Simulation summary

Crystal & System & Functional & Remark & Result \\
\hline
amorphous In-Ga mixed oxide with a molar In-to-Ga ratio of 1:5 & O atom (bonded to 3 In and 1 Ga; 3.49 Å from the defect) at an O vacancy holding one H (charge -1; as H on metal; the missing O was bonded to 1 In and 2 Ga; nearest metals Ga at 1.7 Å, In at 1.9 Å, Ga at 2.1 Å, Ga at 3.1 Å and Ga at 3.6 Å) & HSE06 on r2SCAN geometries & such values missed their lab check; a learned potential made the glass; metals trap two of the electrons, and in HSE06 such forms are almost never as stable as charge +1 & quadrupole coupling C_Q of ¹⁷O 2.44 MHz \\
amorphous In-Ga mixed oxide with a molar In-to-Ga ratio of 1:2 & O atom (bonded to 2 In and 1 Ga; 3.73 Å from the defect) at an O vacancy holding one H (charge -1; as H on metal; the missing O was bonded to 3 In and 1 Ga; nearest metals Ga at 1.8 Å, In at 2.2 Å, In at 2.4 Å, In at 2.7 Å and Ga at 2.8 Å) & LAK on r2SCAN geometries & such values missed their lab check; a learned potential made the glass; metals trap two of the electrons, and in HSE06 such forms are almost never as stable as charge +1; includes a lasting rearrangement of the glass & quadrupole coupling C_Q of ¹⁷O 5.99 MHz \\
amorphous In-Ga mixed oxide with a molar In-to-Ga ratio of 1:1 & O atom (bonded to 2 In and 1 Ga; 2.98 Å from the defect) at interstitial H (charge -1; as H on metal; nearest metals In at 1.8 Å, In at 2.2 Å, In at 2.5 Å, Ga at 3.0 Å and Ga at 3.2 Å) & DFT-r2SCAN & such values missed their lab check; a learned potential made the glass; usually not the lowest form at this charge & quadrupole coupling C_Q of ¹⁷O 5.86 MHz; field-gradient asymmetry η 0.22 \\
amorphous In-Ga-Zn oxide (In:Ga:Zn = 2:3:1) & O atom (bonded to 2 In and 1 Ga; 3.43 Å from the defect) at interstitial H (charge -1; as a hydroxyl; nearest metals Ga at 2.3 Å, Ga at 2.3 Å, Ga at 2.7 Å, In at 2.8 Å and In at 2.9 Å) & DFT-r2SCAN & such values missed their lab check; a learned potential made the glass; metals trap two of the electrons, and in HSE06 such forms are almost never as stable as charge +1 & quadrupole coupling C_Q of ¹⁷O 5.34 MHz; field-gradient asymmetry η 0.23 \\
amorphous In-Zn mixed oxide with a molar In-to-Zn ratio of 1:2 & O atom (bonded to 2 In and 2 Zn; 2.92 Å from the defect) (the lower in coupling of 2 such) at an O vacancy (charge +2; the missing O was bonded to 2 In and 2 Zn; nearest metals Zn at 2.3 Å, Zn at 2.3 Å, In at 2.7 Å, In at 3.0 Å and Zn at 3.0 Å) & HSE06 on r2SCAN geometries & such values missed their lab check; a learned potential made the glass & quadrupole coupling C_Q of ¹⁷O -3.03 MHz \\
amorphous In-Ga-Zn oxide (In:Ga:Zn = 3:2:1) & O atom (bonded to 1 In, 1 Ga and 1 Zn; 2.57 Å from the defect) at interstitial H (charge -1; as a hydroxyl; nearest metals Ga at 2.4 Å, In at 2.5 Å, In at 2.8 Å, In at 3.0 Å and In at 3.6 Å) & LAK on r2SCAN geometries & such values missed their lab check; a learned potential made the glass; it may ionize in a larger cell; metals trap two of the electrons, and in HSE06 such forms are almost never as stable as charge +1 & quadrupole coupling C_Q of ¹⁷O 4.50 MHz \\
amorphous InGaZnO$_4$ with a low mass density of 5.24 g cm⁻³ & O atom (bonded to 1 In and 2 Ga; 3.28 Å from the defect) at an O vacancy with one H 2.3 Å away (charge +1; as H on metal; the missing O was bonded to 1 In, 1 Ga and 1 Zn; the metals nearest to the vacant site are In at 2.1 Å, Zn at 2.4 Å, Ga at 3.3 Å, In at 3.5 Å and Zn at 3.7 Å) & LAK on r2SCAN geometries & such values missed their lab check; a learned potential made the glass; includes a lasting rearrangement of the glass & quadrupole coupling C_Q of ¹⁷O 5.51 MHz \\
amorphous In-Ga-Zn oxide (In:Ga:Zn = 5:1:6) & O atom (bonded to 1 In and 3 Zn; 3.04 Å from the defect) at an O vacancy holding one H (charge -1; as H on metal; the missing O was bonded to 3 In and 1 Zn; nearest metals Zn at 1.7 Å, In at 1.9 Å, In at 2.7 Å, Zn at 3.1 Å and In at 3.2 Å) & LAK on r2SCAN geometries & such values missed their lab check; a learned potential made the glass; metals trap two of the electrons, and in HSE06 such forms are almost never as stable as charge +1 & quadrupole coupling C_Q of ¹⁷O -2.74 MHz \\
amorphous In-Zn mixed oxide with a molar In-to-Zn ratio of 2:1 & O atom (bonded to 2 In and 1 Zn; to 3 In and 1 Zn without the defect; 1.89 Å from the defect) at an O vacancy (charge +2; the missing O was bonded to 2 In and 1 Zn; nearest metals In at 2.1 Å, Zn at 2.4 Å, In at 3.0 Å, Zn at 3.0 Å and In at 3.2 Å) & HSE06 on r2SCAN geometries & such values missed their lab check; a learned potential made the glass; includes a lasting rearrangement of the glass & quadrupole coupling C_Q of ¹⁷O 3.70 MHz \\
amorphous In-Ga-Zn-O (In:Ga:Zn = 4:1:1) & O atom (bonded to 3 In; 3.86 Å from the defect) at an O vacancy with one H 4.0 Å away (charge -1; as H on metal; the missing O was bonded to 4 In; the metals nearest to the vacant site are In at 1.7 Å, In at 1.9 Å, In at 2.0 Å, Zn at 3.7 Å and Ga at 3.8 Å) & DFT-r2SCAN & such values missed their lab check; a learned potential made the glass; metals trap two of the electrons, and in HSE06 such forms are almost never as stable as charge +1 & quadrupole coupling C_Q of ¹⁷O 3.62 MHz; field-gradient asymmetry η 0.32 \\
amorphous Ga-Zn mixed oxide with a molar Ga-to-Zn ratio of 5:1 & O atom (bonded to 3 Ga; 3.65 Å from the defect) at an O vacancy holding two H (charge +2; as one H on metal and a hydroxyl; the missing O was bonded to 3 Ga; nearest metals Ga at 1.9 Å, Ga at 2.0 Å, Ga at 2.1 Å, Zn at 3.0 Å and Ga at 3.1 Å) & HSE06 on r2SCAN geometries & such values missed their lab check; a learned potential made the glass & quadrupole coupling C_Q of ¹⁷O 5.70 MHz \\
amorphous In-Ga-Zn-O (In:Ga:Zn = 10:1:1) & O atom (bonded to 3 In and 1 Ga; 3.34 Å from the defect) at interstitial H (charge +1; as a hydroxyl; nearest metals In at 2.7 Å, In at 2.7 Å, In at 2.7 Å, In at 3.2 Å and In at 3.2 Å) & HSE06 on r2SCAN geometries & such values missed their lab check; a learned potential made the glass; the structure isn't a minimum in HSE06 & quadrupole coupling C_Q of ¹⁷O -2.98 MHz \\